DFT results

r2SCAN gives orthorhombic Al$_{2}$ZnBa$_{2}$ (space group Immm) a number of 5p electrons per barium atom in filled states of 6.0, a DOS-weighted average of E − E$_{F}$ over occupied Ba 5p states of -14.15 eV, a number of 3d electrons per zinc atom in filled states of 9.9, a DOS-weighted average of E − E$_{F}$ over occupied Zn 3d states of -7.35 eV, a number of 3p electrons per aluminum atom in filled states of 3.1 and a DOS-weighted average of E − E$_{F}$ over occupied Al 3p states of -1.67 eV.

r2SCAN gives NiRhGaAl (space group Pmmm) a number of 4p electrons per gallium atom in filled states of 2.3, a DOS-weighted average of E − E$_{F}$ over occupied Ga 4p states of -4.75 eV, a number of 3p electrons per aluminum atom in filled states of 2.1 and a DOS-weighted average of E − E$_{F}$ over occupied Al 3p states of -4.89 eV.

r2SCAN+rVV10 gives monoclinic C$_{12}$H$_{8}$N$_{2}$O$_{4}$Se (space group C2/c) a number of 2p electrons per nitrogen atom in filled states of 1.9, a nitrogen 2p band centre (filled states only, valence band top at zero) of -8.40 eV, a number of 4p electrons per selenium atom in filled states of 3.8 and a selenium 4p band centre (filled states only, valence band top at zero) of -2.49 eV.

r2SCAN+rVV10 gives C3H5NO2SZn (space group P212121) a number of 2p electrons per nitrogen atom in filled states of 4.1, a nitrogen 2p band centre (filled states only, valence band top at zero) of -5.46 eV, a number of 1s electrons per hydrogen atom in filled states of 0.6, a hydrogen 1s band centre (filled states only, valence band top at zero) of -5.83 eV, a number of 3d electrons per zinc atom in filled states of 10 and a zinc 3d band centre (filled states only, valence band top at zero) of -5.11 eV.

r2SCAN gives monoclinic Zn$_{5}$Ag$_{2}$Ba$_{5}$ (space group C2/m) a number of 5p electrons per barium atom in filled states of 6.0, a DOS-weighted average of E − E$_{F}$ over occupied Ba 5p states of -14.24 eV, a number of 4d electrons per silver atom in filled states of 9.9, a DOS-weighted average of E − E$_{F}$ over occupied Ag 4d states of -5.23 eV, a number of 3d electrons per zinc atom in filled states of 10 and a DOS-weighted average of E − E$_{F}$ over occupied Zn 3d states of -7.42 eV.

r2SCAN predicts that tetragonal Au$_{2}$Mg$_{2}$Sr (space group I4/mmm) has a number of 5d electrons per gold atom in filled states of 9.8 and a DOS-weighted average of E − E$_{F}$ over occupied Au 5d states of -4.96 eV.

r2SCAN predicts that orthorhombic Co$_{2}$Mn$_{2}$GeSi (space group Pmc2$_{1}$) has a number of 4p electrons per germanium atom in filled states of 3.3, a DOS-weighted average of E − E$_{F}$ over occupied Ge 4p states of -4.30 eV, a number of 3p electrons per silicon atom in filled states of 3.2 and a DOS-weighted average of E − E$_{F}$ over occupied Si 3p states of -4.38 eV.

r2SCAN+rVV10 predicts that monoclinic LaCa$_{2}$SrTe$_{4}$ (space group P2/m) has a number of 5d electrons per lanthanum atom in filled states of 2.2, a number of 4f electrons per lanthanum atom in filled states of 0.2, a DOS-weighted average of E − E$_{F}$ over occupied La 4f states of -2.78 eV, a number of 5s electrons per tellurium atom in filled states of 1.8, a DOS-weighted average of E − E$_{F}$ over occupied Te 5s states of -12.18 eV and a number of 5p electrons per tellurium atom in filled states of 5.1.

r2SCAN gives orthorhombic TaBa$_{2}$OS$_{3}$ (space group Immm) a number of 3p electrons per sulfur atom in filled states of 5.0 and a DOS-weighted average of E − E$_{F}$ over occupied S 3p states of -3.73 eV.

r2SCAN+U gives orthorhombic VLa$_{3}$O$_{6}$ (space group Cmc2$_{1}$) a number of 5d electrons per lanthanum atom in filled states of 1.1, a lanthanum 5d band centre (filled states only, valence band top at zero) of -4.41 eV, a number of 4f electrons per lanthanum atom in filled states of 0.2, a lanthanum 4f band centre (filled states only, valence band top at zero) of -3.51 eV, a number of 3d electrons per vanadium atom in filled states of 3.2 and a vanadium 3d band centre (filled states only, valence band top at zero) of -2.54 eV.

r2SCAN+rVV10 gives C14H14Cl2N2OZn (space group P-1) a number of 2p electrons per nitrogen atom in filled states of 3.6, a nitrogen 2p band centre (filled states only, valence band top at zero) of -4.98 eV, a number of 1s electrons per hydrogen atom in filled states of 0.7, a hydrogen 1s band centre (filled states only, valence band top at zero) of -5.67 eV, a number of 3d electrons per zinc atom in filled states of 10 and a zinc 3d band centre (filled states only, valence band top at zero) of -5.46 eV.

r2SCAN+U predicts that pyrochlore Mn$_{2}$Sb$_{2}$O$_{7}$ has a number of 3d electrons per manganese atom in filled states of 5.1, a manganese 3d band centre (filled states only, valence band top at zero) of -2.73 eV, a number of 5s electrons per antimony atom in filled states of 0.6, an antimony 5s band centre (filled states only, valence band top at zero) of -10.24 eV, a number of 5p electrons per antimony atom in filled states of 1.1 and an antimony 5p band centre (filled states only, valence band top at zero) of -6.85 eV.

r2SCAN predicts that RbSeO3F (space group Pnma) has a number of 4p electrons per rubidium atom in filled states of 6.0, a rubidium 4p band centre (filled states only, valence band top at zero) of -7.55 eV, a number of 4p electrons per selenium atom in filled states of 1.5, a selenium 4p band centre (filled states only, valence band top at zero) of -4.90 eV, a number of 2p electrons per oxygen atom in filled states of 4.8 and an oxygen 2p band centre (filled states only, valence band top at zero) of -1.67 eV.

r2SCAN+rVV10 predicts that orthorhombic AcTlCl$_{4}$ (space group Pnma) has a number of 3p electrons per chlorine atom in filled states of 5.4 and a chlorine 3p band centre (filled states only, valence band top at zero) of -2.19 eV.

r2SCAN gives orthorhombic GaMgBO$_{4}$ (space group Cmcm) a number of 2p electrons per oxygen atom in filled states of 5.1 and an oxygen 2p band centre (filled states only, valence band top at zero) of -3.17 eV.

r2SCAN+rVV10 gives In5I6 (space group C2/m) a number of 5s electrons per indium atom in filled states of 1.8, a DOS-weighted average of E − E$_{F}$ over occupied In 5s states of -3.41 eV, a number of 5p electrons per indium atom in filled states of 1.1, a number of 5p electrons per iodine atom in filled states of 5.2 and a DOS-weighted average of E − E$_{F}$ over occupied I 5p states of -2.85 eV.